Calculated properties

the gas-phase reaction MgCp(CF3) → MgCp + CF3 was studied in a collision-limit estimate on PBE0-D3(BJ) (remark: not checked against measurements), where its log10 of the upper-bound first-order rate constant (s⁻¹) in the high-pressure limit at 200 °C equals -11.3, its log10 of the upper-bound first-order rate constant (s⁻¹) in the high-pressure limit at 300 °C equals -6.1 and its log10 of the upper-bound first-order rate constant (s⁻¹) in the high-pressure limit at 400 °C equals -2.5.